WAl4 [I4/m] by DFT (LDA) -> density of states within about 0.2 eV of the Fermi level 0.506 states/eV per atom